Within PET-OMat-S (machine-learned potential), Hf2NP (space group R-3m, no. 166) is found to have a wavenumber of the lowest-lying optical phonon at the Brillouin zone centre (negative if imaginary) of 110.3 cm⁻¹.
A nanosheet of ordered Sn0.5Ge0.5S0.5Se0.5 (uniaxial strain of -1% parallel to the shortest primitive vector) was studied in WC, where its harmonic average of the effective mass of holes over crystal directions equals 0.212 m0.
Within SevenNet-0 (machine-learned potential), wurtzite zinc sulphide is found to have a formation energy from the elements of -0.81 eV/atom. In experiments on ZnS (phase not stated), the formation enthalpy is -202.9 kJ/mol (298 K).
cadmium aluminate (CdAl2O4) (space group Fd-3m, no. 227) (using the CdGa2O4 cell parameters) was studied in r2SCAN meta-GGA, where its calculated min. direct gap equals 2.920 eV.
Nb3Mn8Al (space group P3m1) was studied in GGA-PBE, where its electronic DOS in a window of about ±0.4 eV centered on the Fermi energy equals 1.254 states/eV per atom, its spin polarization ratio near the Fermi energy equals 1.48 % and its maximum atom-resolved spin moment equals 0.995 μ_B.
Within DFT-LDA, δ-H3AlO3 (-2% (001) biaxial strain) is found to have an electron effective mass of 0.44 m0.
Within WC, Co2Mn2N (space group P4/mmm, no. 123) (-2% (110) biaxial strain) is found to have a net spin moment of 1.07 μB per atom.
AlV3O6 (space group R3) was studied in GGA-PBE, where its atomic volume equals 9.8 Å³ per atom.